Computed values

* Y6Au5Sn (Cmmm), (010) surface, 7.6 Å film: HISS DOS within ~0.2 eV of E_F 0.558 states/eV per atom
* tetragonal NiEuGe3(1 0 0) slab (No. 107), d_slab = 8.6 Å: DFT-PBEsol DOS within ~0.2 eV of E_F 1.057 states/eV per atom, electron spin polarization in an energy window around E_F 70.97 %, largest local magnetic moment (spin contribution) 6.739 Bohr magnetons